Computed values

| Compound | Symmetry | Case | Method | Remark | Result |
|---|---|---|---|---|---|
| NdCuOTe | P4/nmm | - | r²SCAN with spin–orbit coupling | - | Seebeck coefficient α at 900 K without doping 38 μV K⁻¹ |
| Sc3ZrN4 | Cmmm | - | r2SCAN meta-GGA | - | vibrational free energy at 50 K 70 meV/atom; vibrational free energy at 100 K 69 meV/atom; vibrational free energy at 200 K 64 meV/atom; vibrational free energy at 298 K 52 meV/atom; vibrational free energy at 600 K -22 meV/atom; vibrational free energy at 1000 K -175 meV/atom |
| SmBi | Fm-3m | - | HSE06 hybrid DFT | - | Seebeck coefficient α at room temperature without doping -4 μV K⁻¹; Seebeck coefficient α at 600 K without doping -8 μV K⁻¹; Seebeck coefficient α at 900 K without doping -12 μV K⁻¹ |
| TeSe2 | C2, no. 5 | temperature: 600 K | r²SCAN+rVV10 | - | a-axis κ_ph within one 100 nm crystallite 0.47 W/m-K; grain-interior phonon thermal conductivity parallel to b at 100 nm grain size 0.68 W/m-K; lattice thermal conductivity κ_L of an individual 100 nm crystallite along the c axis 1.5 W/m-K |
| aluminium monoselenide | P6_3/mmc, no. 194 | - | r²SCAN and r²SCAN+rVV10 | - | static dielectric constant 7.6 |
| AgMg2AlSe4 | I-42m, no. 121 | p-type carriers | r²SCAN with spin–orbit coupling | - | Seebeck coefficient (1e+18 cm⁻³ doping, 300 K) 734 μV K⁻¹; Seebeck coefficient (1e+19 cm⁻³ doping, 300 K) 536 μV K⁻¹; Seebeck coefficient (1e+20 cm⁻³ doping, 300 K) 340 μV K⁻¹; Seebeck coefficient (1e+21 cm⁻³ doping, 300 K) 155 μV K⁻¹ |
| silver tetrafluoroaurate | I4/mcm, no. 140 | - | r²SCAN with spin–orbit coupling | The undoped crystal's own electrons and holes change the coefficient by 10 μV/K or more up to 10¹⁹ per cm³ at 900 K, and the second set's often at heavier doping and lower temperature too. Those values hang on the gap, and on giving electrons and holes the same relaxation time. r2SCAN usually makes a gap too narrow. HSE06 gives these bands a gap of 2.66 eV; The holes are so heavy that they may hop rather than move in bands, which the calculation assumes | undoped thermopower S at 600 K with relaxation time inversely proportional to the DOS -956 μV K⁻¹; undoped thermopower S at 900 K with relaxation time inversely proportional to the DOS -634 μV K⁻¹ |
| Li2B3O4F3 | P2_12_12_1, no. 19 | - | r2SCAN meta-GGA | - | highest LO frequency of the IR-active modes 1492 cm⁻¹ |
| cesium lead fluorocarbonate | P-6m2, no. 187 | p-type carriers | r²SCAN with spin–orbit coupling | - | Seebeck coefficient (1e+18 cm⁻³ doping, 900 K) 690 μV K⁻¹; Seebeck coefficient (1e+19 cm⁻³ doping, 900 K) 492 μV K⁻¹; Seebeck coefficient (1e+20 cm⁻³ doping, 900 K) 296 μV K⁻¹; Seebeck coefficient (1e+21 cm⁻³ doping, 900 K) 115 μV K⁻¹ |
| SrLaPS | R3m, no. 160 | - | r²SCAN+rVV10 and r²SCAN | signs depend on the cell's orientation | piezo constant e15 -0.22 C/m2; piezo constant e22 0.16 C/m2; piezo constant e31 -0.01 C/m2; piezo constant e33 0.00 C/m2 |
| NiWO4 | C2/m | at 300 K | r²SCAN+U | - | median mean free path of heat carriers 66 nm; median heat-carrier speed 2.6 km/s; median τ of heat-carrying phonons 16 ps |
| double perovskite strontium aluminum tantalate | Fm-3m, no. 225 | negative charge carriers (e⁻) | HSE06 with spin–orbit coupling | - | Seebeck coefficient (1e+18 cm⁻³ doping, 900 K) -721 μV K⁻¹; Seebeck coefficient (1e+19 cm⁻³ doping, 900 K) -523 μV K⁻¹; Seebeck coefficient (1e+20 cm⁻³ doping, 900 K) -329 μV K⁻¹; Seebeck coefficient (1e+21 cm⁻³ doping, 900 K) -159 μV K⁻¹ |